{"compound": "AuSbTe2", "space_group": "R3m", "method": "PET-OMAD-S (machine-learned potential)", "remark": "without LO-TO splitting", "highest phonon wavenumber at q = 0 (without LO–TO splitting) [1/cm]": 137}
{"compound": "TiMn2Sn", "space_group": "Ama2", "method": "MACE-MPA-0 (machine-learned potential)", "remark": "without LO-TO splitting", "highest phonon wavenumber at q = 0 (without LO–TO splitting) [1/cm]": 218}
{"compound": "CdSeTe2Zn2", "space_group": "P3m1", "method": "Stillinger-Weber (force field)", "remark": "without LO-TO splitting", "highest phonon wavenumber at q = 0 (without LO–TO splitting) [1/cm]": 301}
{"compound": "N2NbV", "space_group": "P3m1", "method": "PBE", "remark": "without LO-TO splitting", "highest phonon wavenumber at q = 0 (without LO–TO splitting) [1/cm]": 628}